Calculated properties

formula & space group & system & method & remark & static dielectric constant \\
\hline
monoclinic Li$_{2}$PtO$_{3}$ & C2/m & +2.25% uniaxial strain along [100], other dimensions held & PBEsol & - & 24.7 \\
Ac4SeS3Cl4 & P-43m & - & PBEsol & - & 12.4 \\
cubic Mg$_{4}$AlNbO$_{8}$ & F$\bar{4}$3m & - & PBEsol & - & 8.7 \\
tetragonal RbLiMoO$_{4}$ & I$\bar{4}$ & - & r2SCAN & - & 5.4 \\
tetragonal Sr$_{2}$TiO$_{3}$F$_{2}$ & P4/nmm & - & PBEsol & - & 19.8 \\
Ba2SrCaSe4 & P2/m & - & r2SCAN & - & 12.1 \\
TiSi3C4 & Pmm2 & +1% biaxial strain in the (001) plane & PBEsol & - & 15.1 \\
HfTi2SiC4 & P3m1 & - & PBEsol & doubtful & 27.2 \\